compound; symmetry; theory; remark; average electron effective mass [m0]
orthorhombic C4H6I2N2Zn; #63; r2SCAN+D3(BJ); -; 1.15
monoclinic CdClI; #12; r2SCAN+D3(BJ); -; 0.30
Sc4S2TeSeCl4; Cm; r2SCAN+D3(BJ); doubtful; 1.12
rhombohedral Pb4Se3Te; #160; GGA-PBEsol; -; 0.34
trigonal Li2ZrBr6; #162; HSE06+D3(BJ); doubtful; 2.51
tetragonal Pb2TiO4; #139; r²SCAN; doubtful; 0.72
monoclinic C7H3F2N; #11; optB88-vdW; -; 2.63
triclinic C28H30O2S2; #2; r2SCAN+D3(BJ); -; 1.80